Computed values

When a Ga atom (bonded to 4 O; 3.71 Å from the defect) at interstitial H (charge +1; as a hydroxyl; nearest metals Zn at 2.3 Å, Zn at 2.4 Å, In at 2.5 Å, Ga at 2.7 Å and Ga at 3.4 Å) in amorphous InGaZnO4 of low density (5.53 g/cm³) is calculated with LAK on r2SCAN geometries (remark: such values missed their lab check; a learned potential made the glass), the quadrupole coupling C_Q of ⁷¹Ga is 12.8 MHz.